Simulation summary

When W(111) (10.9 Å thick) is calculated with PBEsol, the mean distance to the closest neighbouring atom is 2.602 Å, the film thickness (nucleus to nucleus) is 9.491 Å and the minimum distance between any two atoms is 2.487 Å.

We ran PBEsol on ordered NbAs0.5P0.5(010) (space group Imm2) (5.1 Å thick) and found that its mean distance to the closest neighbouring atom is 2.497 Å, its film thickness (nucleus to nucleus) is 3.405 Å and its minimum distance between any two atoms is 2.444 Å.

When LaRu2P2(101) (space group I4/mmm) (3.8 Å thick) is calculated with PBE, the mean distance to the closest neighbouring atom is 2.425 Å, the film thickness (nucleus to nucleus) is 2.358 Å and the minimum distance between any two atoms is 2.272 Å.

We ran PBEsol on rock-salt InN(001) (11.6 Å thick) and found that its mean distance to the closest neighbouring atom is 2.305 Å, its film thickness (nucleus to nucleus) is 9.258 Å and its minimum distance between any two atoms is 2.298 Å.

When wurtzite AlAs(10-10) (space group P63mc) (6.9 Å thick) is calculated with r²SCAN, the mean distance to the closest neighbouring atom is 2.396 Å, the film thickness (nucleus to nucleus) is 5.096 Å and the minimum distance between any two atoms is 2.354 Å.

We ran PBEsol on Ta2V3CN4(110) (space group I4/mmm) (8.4 Å thick) and found that its mean distance to the closest neighbouring atom is 2.032 Å, its film thickness (nucleus to nucleus) is 6.744 Å and its minimum distance between any two atoms is 1.918 Å.

When a sheet of TiSnS2Se2 (space group C2/m) (1 layer) is calculated with PBE+D3(BJ), the mean distance to the closest neighbouring atom is 2.526 Å, the thickness t measured between outermost atomic centres is 3.279 Å, the a is 3.523 Å and the b lattice parameter is 6.424 Å.

We ran PBEsol on L12 MnPt3(111) (4.5 Å thick) and found that its mean distance to the closest neighbouring atom is 2.693 Å, its film thickness (nucleus to nucleus) is 2.272 Å and its minimum distance between any two atoms is 2.684 Å.